{"formula": "Ca-Ag-Au-Bi compound Ca4Ag2AuBi", "sg": "R-3m", "xc": "r2SCAN+D3(BJ)", "remark": "doubtful: it includes the strain energy of another functional's geometry", "mixing energy relative to Ca4Ag3Bi and Ca4Au3Bi in the R-3m structure [meV per atom]": -3.129}